{"compound": "TiCu9In2", "space_group": "C2/m", "system": "neutral Ti-on-In antisite defect (Ti_In), 36-atom simulation cell", "method": "PBEsol", "density of states within about 0.4 eV of the Fermi level [states/eV per atom]": 0.585}
{"compound": "Zr6CN2(10-10)", "space_group": "P-31m", "system": "film thickness 9.8 Å", "method": "r²SCAN", "surface energy [J/m2]": 2.00}
{"compound": "Ag2ZnSiO4(100)", "space_group": "I-4", "system": "film thickness 9.9 Å", "method": "r²SCAN", "surface energy [J/m2]": 0.89}
{"compound": "WTiMo2Se8", "space_group": "Imm2", "system": "neutral Mo-on-Se antisite defect (Mo_Se) (site 1 of 4), 24-atom supercell, referenced to the pure elements", "method": "MACE-MPA-0 (machine-learned potential)", "remark": "doubtful: it includes the strain energy of another functional's geometry", "defect formation energy [eV]": 3.91}
{"compound": "Ag2SiSe3(010)", "space_group": "P2_1/c", "system": "film thickness 3.4 Å", "method": "PBEsol", "surface energy [J/m2]": 0.28}
{"compound": "Ga6AlN7", "space_group": "Cm", "system": "neutral native N interstitial (N_i), 28-atom supercell, referenced to the pure elements", "method": "r²SCAN", "defect formation energy [eV]": 4.62}
{"compound": "Mg2Cd4TeSe5", "space_group": "P1", "method": "r²SCAN", "volume [Å³/atom]": 29.0}
{"compound": "InGa6P4As3", "space_group": "Cm", "system": "neutral P vacancy (site 2 of 4), 42-atom cell, from the pure elements", "method": "LDA", "remark": "doubtful: it includes the strain energy of another functional's geometry", "defect formation energy [eV]": 3.57}
{"compound": "ordered Sn0.5Ge0.5SSe", "space_group": "P3m1", "system": "P substitutional on Se (P_Se) (next to 3 Ge), 1 in every 8 substituted", "method": "AK13", "net spin moment of the cell [μB]": 1, "largest spin moment on one atom [μB]": 0.364}
{"compound": "V3SiC", "space_group": "Cmcm", "system": "P substitutional on C (P_C), 1 in every 6 substituted", "method": "r²SCAN", "lattice constant a [Å]": 3.114, "lattice constant b [Å]": 9.675, "lattice constant c [Å]": 7.851, "mean distance from the doped site to its 6 nearest neighbours [Å]": 2.199, "change in volume per atom [%]": 3.229}
{"compound": "Al3As2Sb", "space_group": "P1", "system": "neutral Al vacancy (V_Al) (site 3 of 6), 24-atom simulation cell", "method": "SOGGA", "computed widest gap near the Fermi level [eV]": 0.583, "computed gap between filled and empty levels [eV]": 0.000}
{"compound": "TaNb2O6", "space_group": "P42/mnm", "method": "r2SCAN+D3(BJ)", "density of states within about 0.4 eV of the Fermi level [states/eV per atom]": 0.284}
{"compound": "MnFe4Pt4Ni", "space_group": "P4mm", "method": "r2SCAN+rVV10", "remark": "not the ground state", "density of states within about 0.4 eV of the Fermi level [states/eV per atom]": 0.601, "spin polarisation near the Fermi level [%]": -51.24, "largest spin moment on one atom [μB]": 3.852}
{"compound": "CoNi2Al2", "space_group": "R-3m", "method": "MACE-MPA-0 (machine-learned potential)", "elastic constant C44 [GPa]": 63.98, "Poisson's ratio (Hill average)": 0.313, "longitudinal speed of sound in a polycrystal [km/s]": 6.160, "transverse speed of sound in a polycrystal [km/s]": 3.211, "elastic Debye temperature [K]": 466.1}
{"compound": "SrZrPt2", "space_group": "P4/mmm", "method": "r2SCAN+SOC", "density of states within about 0.2 eV of the Fermi level [states/eV per atom]": 0.536, "mean Fermi velocity [10⁵ m/s]": 4.892}
{"compound": "Ag2CuAl2", "space_group": "R3m", "system": "Pd substitutional on Cu (Pd_Cu), 1 in every 7 substituted", "method": "r2SCAN+rVV10", "substitution energy [eV]": -1.10}
{"compound": "Zr2Ta2MoC5", "space_group": "Imm2", "method": "r2SCAN+rVV10", "computed band gap [eV]": 0.00}
{"compound": "TiCoP(010)", "space_group": "Pnma", "system": "film thickness 3.5 Å", "method": "r²SCAN", "surface energy [J/m2]": 2.62}
{"compound": "Sc2Hf2N3", "space_group": "C2/m", "system": "(110) surface, 9.1 Å film", "method": "MACE-MPA-0 (machine-learned potential)", "surface energy [J/m2]": 2.05}
{"compound": "BaCa2P2(10-11)", "space_group": "P-3m1", "system": "film thickness 10.8 Å", "method": "r²SCAN", "ionization energy [eV]": 3.26}
{"compound": "Mg6AuGa", "space_group": "I4/mmm", "method": "PET-MAD-S 1.6 (machine-learned potential)", "shear modulus (Hill average) [GPa]": 14.29, "Young's modulus (Hill average) [GPa]": 38.61, "elastic constant C11 [GPa]": 87.31, "elastic constant C12 [GPa]": 15.86, "elastic constant C13 [GPa]": 44.94, "elastic constant C33 [GPa]": 41.79}
{"compound": "ordered ZnGa1.5In1.5", "space_group": "C2/m", "method": "PBEsol", "computed band gap [eV]": 0.00}
{"compound": "Fe3Co2Ni(11-20)", "space_group": "P3m1", "system": "film thickness 4.9 Å", "method": "PBEsol", "remark": "not the ground state", "mean distance to the nearest neighbour [Å]": 2.350, "distance between the film's outermost nuclei [Å]": 3.902, "shortest distance between two atoms [Å]": 2.328}
{"compound": "Ba3FeSb2O6", "space_group": "P-3m1", "system": "(10-10) surface, 15.0 Å film", "method": "HSE06", "remark": "not the ground state", "net moment [μB/atom]": 0.36}